Computed values

According to DFT (r2SCAN), an In atom (bonded to 6 O; 3.66 Å from the defect) at an O vacancy (charge 0; the missing O was bonded to 2 Ga and 1 Zn; nearest metals Ga at 2.3 Å, Zn at 2.7 Å, Ga at 3.1 Å, Ga at 3.2 Å and Zn at 3.5 Å) in a-InGaZnO$_{4}$ (remark: not checked against measurements; a learned potential made the glass; includes a lasting rearrangement of the glass; with the core hole its sign may differ) has an In 1s binding energy shift without final-state effects, relative to the In average in the defect-free film of -0.01 eV and a defect-induced initial-state shift in the In 1s binding energy of the same atom of -0.10 eV.